Calculated properties

Task: estimate the PBEsol on HSE06 geometries result for a gallium vacancy (V(Ga)) in wurtzite GaN in P6_3mc, no. 186 (charge -1, spin 1, about Cs symmetry, nucleus: Ga with 4 N at 1.87 to 2.01 Å, 4.68 Å from the atom with the most spin) (remark: the isotropic part lacks core polarization).
Answer: Fermi contact term for ⁶⁹Ga -10.5 MHz and dipolar hyperfine coupling T(⁶⁹Ga) (A∥ = A_iso + 2T) 1.07 MHz

Task: estimate the r2SCAN on HSE06 geometries result for Co on Ga's site in beta-Ga2O3 in C2/m (charge -1, spin 3/2, on the Ga site with 6 O at a mean 2.00 Å, about Cs symmetry, nucleus: Ga with 6 O at 1.89 to 2.12 Å, 3.02 Å from the atom with the most spin, mean of 2 alike) (remark: the isotropic part lacks core polarization; in a test radical the isotropic part was over 25% off the all-electron value).
Answer: Fermi contact term for ⁶⁹Ga -8.17 MHz and dipolar hyperfine coupling T(⁶⁹Ga) (A∥ = A_iso + 2T) 0.56 MHz